DFT results

In$_2$NiIr$_2$Ti$_3$Si (Amm2, no. 38); SevenNet-l3i5 (machine-learned potential); volume per atom: 15.9 Å^3/atom
Mg2Hg2ZnTe5 (I-4m2); GGA-PBEsol; volume per atom: 32.8 Å^3/atom
Pd$_7$Au$_3$ (C2/m, no. 12); EAM (force field); volume per atom: 15.4 Å^3/atom
TiCoY$_2$O$_6$ (R$\bar{3}$, no. 148); GGA-PBEsol; volume per atom: 11.1 Å^3/atom